{"compound": "Pb2HfNbO6", "space_group": "P4/mmm", "method": "DFT (PBE)", "volume [Å3/atom]": 14.0}
{"compound": "HfSc", "space_group": "Cmmm", "method": "MS2", "calculated band gap [eV]": 0.00}
{"compound": "SrCa3F8", "space_group": "Pm-3m", "system": "+3% uniaxial strain along [111], other dimensions held", "method": "DFT (r2SCAN)", "calculated band gap [eV]": 7.66}
{"compound": "WO3", "space_group": "Pm-3m", "system": "-1.5% uniaxial strain along [001]", "method": "HSE06@PBE", "calculated minimum direct band gap [eV]": 3.206, "observed": "unstrained WO3 (P21/c): smallest direct gap = 3.5 eV (direct optical gap, photoelectrochemical)"}
{"compound": "L12 PtNi3", "method": "revPBE", "volume [Å3/atom]": 12.4}
{"compound": "ZrSiC2", "space_group": "P3m1", "method": "HSE06@PBE", "calculated band gap [eV]": 1.43}
{"compound": "HgZnSeTe", "space_group": "R3m", "method": "DFT (PBEsol)", "crystallographic density D_x [g cm⁻³]": 6.919, "mean distance to the closest neighbouring atom [Å]": 2.541, "a-axis lattice constant [Å]": 4.321, "⟨d_NN⟩ (Hg site, 4-fold coordination) [Å]": 2.698}
{"compound": "Hf2ZrGeO8", "space_group": "Pmm2", "method": "DFT (PBE)", "crystallographic density D_x [g cm⁻³]": 8.037, "mean distance to the closest neighbouring atom [Å]": 2.014, "a-axis lattice constant [Å]": 3.532, "lattice parameter b [Å]": 3.548, "lattice constant c [Å]": 10.70, "⟨d_NN⟩ (Ge site, 4-fold coordination) [Å]": 1.977}